First-principles data

1. Sr2Cu2HgO2Se2 (space group I4/mmm, no. 139): DFT (PBEsol) computed band gap 0.0 eV
2. Ag4Cu (space group I4/mmm, no. 139): r2SCAN meta-GGA volume 16 Å³/atom
3. TiFe3CoAu (space group R3m, no. 160): r²SCAN+rVV10 (remark: doubtful) volume 13 Å³/atom
4. NaLa2AgTe4 (space group P2/m, no. 10): DFT (PBEsol) (remark: doubtful) mean electronic relative permittivity 9.678, long-wavelength refractive index (mean over directions) 3.111
5. Pt6Ge2S (space group P-62m): HSE06 hybrid DFT (remark: doubtful: it includes the strain energy of another functional's geometry) energy of formation -0.3 eV/atom
6. CdPbGeO4 (space group Pmc21), +1.6% biaxial strain in the (100) plane, other dimensions held: r2SCAN meta-GGA lowest optical phonon at the zone centre (negative if imaginary) 62.95 cm⁻¹
7. V7Cr (space group I4/mmm, no. 139): DFT (PBEsol) computed band gap 0.0 eV
8. Ta2Pb (space group I4/mmm, no. 139), -1.2% equibiaxial strain in (110): MACE-MPA-0 (machine-learned potential) energy relative to the unstrained cell 5.970 meV/atom, mean in-plane stress, positive in tension -4.286 GPa
9. NaInH4 (space group Cmcm, no. 63): r2SCAN meta-GGA lowest optical phonon at the zone centre (negative if imaginary) 27.77 cm⁻¹, mean electronic relative permittivity 2.985, long-wavelength refractive index (mean over directions) 1.728
10. Mg2ScSn (space group P4/mmm), +2.4% biaxial strain in the (001) plane: vdW-DF-cx density of states within about 0.2 eV of the Fermi level 0.401 states/eV per atom, mean Fermi velocity 6.062 10⁵ m/s, energy relative to the unstrained cell 10.05 meV/atom, mean in-plane stress, positive in tension 3.065 GPa
11. Nb2CoNi5 (space group C222, no. 21): MACE-MPA-0 (machine-learned potential) transverse speed of sound in a polycrystal 3.432 km/s, elastic Debye temperature 491.6 K
12. Ti4TaNbMo6 (space group Cm, no. 8): DFT (PBEsol) longitudinal speed of sound in a polycrystal 5.669 km/s, transverse speed of sound in a polycrystal 2.725 km/s, elastic Debye temperature 363.7 K
13. MgCd2WO6 (space group R3): M06-SX computed band gap 4.6 eV
14. Hf2NbN (space group Cmmm, no. 65): HSE06 hybrid DFT density of states within about 0.2 eV of the Fermi level 0.366 states/eV per atom, mean Fermi velocity 4.807 10⁵ m/s
15. InAl4As3Sb2 (space group Imm2, no. 44): DFT (PBEsol) bulk modulus 61 GPa
16. stannite Cu2ZnSnS4, +3% strain along the [100] axis, no transverse cell relaxation: HSE06 hybrid DFT computed smallest direct gap 1.034 eV